[r²SCAN+rVV10 with HSE06 band edges] greenockite (cadmium sulphide), P_S center, Δμi = 0 for all elements, relative to the elemental phases (remark: not checked against measurements): energy of defect formation with the Fermi level at the gap centre = 2.44 eV, preferred defect charge q with the electron chemical potential at mid-gap = -1 e
[r²SCAN with HSE06 band edges] hafnia (HfO₂) (space group No. 137), Si_O center, Δμi = 0 for all elements, relative to the elemental phases (remark: an unsure finite-size correction; not checked against measurements): energy of defect formation with the Fermi level at the gap centre = 2.25 eV, preferred defect charge q with the electron chemical potential at mid-gap = 6 e
[r²SCAN+rVV10 with HSE06 band edges] ZnTe (space group F-43m), F on Te's site, with the pure elements as reservoirs (remark: not checked against measurements): energy of defect formation with the Fermi level at the gap centre = -0.91 eV, preferred defect charge q with the electron chemical potential at mid-gap = 1 e
[rev-vdW-DF2 with HSE06 band edges] rhombohedral BTO, Alᵢ center, Δμi = 0 for all elements, relative to the elemental phases (remark: a lower state may be missing; not checked against measurements): energy of defect formation with the Fermi level at the gap centre = -0.61 eV, preferred defect charge q with the electron chemical potential at mid-gap = 3 e
[r²SCAN with HSE06 band edges] rutile germania, Br_O center, Δμi = 0 for all elements, relative to the elemental phases (remark: not converged with the cell's size; not checked against measurements): energy of defect formation with the Fermi level at the gap centre = 6.66 eV, preferred defect charge q with the electron chemical potential at mid-gap = 1 e
[rev-vdW-DF2 with HSE06 band edges] ZnInGaO4 (space group R3m), W on Zn's site, with the pure elements as reservoirs (remark: an unsure finite-size correction; not checked against measurements): energy of defect formation with the Fermi level at the gap centre = -2.96 eV, preferred defect charge q with the electron chemical potential at mid-gap = 4 e
[rev-vdW-DF2 with HSE06 band edges] HZO (HfZrO₄) (space group No. 2), Nᵢ center, ordered compound, μi set to the pure elements (remark: a lower state may be missing; not checked against measurements): energy of defect formation with the Fermi level at the gap centre = 3.99 eV, preferred defect charge q with the electron chemical potential at mid-gap = -1 e
[HSE06] rhombohedral bismuth(III) telluride (space group No. 166), Alᵢ center, Δμi = 0 for all elements, relative to the elemental phases (remark: a lower state may be missing; not checked against measurements): energy of defect formation with the Fermi level at the gap centre = -0.10 eV, preferred defect charge q with the electron chemical potential at mid-gap = 3 e, formation energy at the VBM for charge state +3 = -1.35 eV, formation energy at the VBM for charge state +1 = -0.31 eV
[r²SCAN+rVV10 with HSE06 band edges] α-GeTe (space group R3m), Ta on Ge's site, in the growth that favours it most, with chemical potentials relative to the elements of -1.33 eV for Ta and 0 eV for Ge (remark: not checked against measurements): energy of defect formation with the Fermi level at the gap centre = 2.43 eV
[r²SCAN with HSE06 band edges] alpha-quartz silicon dioxide (space group No. 154), vanadium on the silicon site, Δμi = 0 for all elements, relative to the elemental phases (remark: not checked against measurements): energy of defect formation with the Fermi level at the gap centre = 2.15 eV, preferred defect charge q with the electron chemical potential at mid-gap = 0.00 e
[r²SCAN with HSE06 band edges] monoclinic zirconium dioxide, Feᵢ center, growth conditions chosen to minimise the dopant's formation energy, Fe chemical potential 0 eV referenced to the element (remark: a lower state may be missing; not checked against measurements): energy of defect formation with the Fermi level at the gap centre = 1.45 eV
[rev-vdW-DF2 with HSE06 band edges] GeSi₃ (space group No. 115), Rh_Ge center, ordered compound, μi set to the pure elements (remark: not checked against measurements): energy of defect formation with the Fermi level at the gap centre = 0.38 eV, preferred defect charge q with the electron chemical potential at mid-gap = 1 e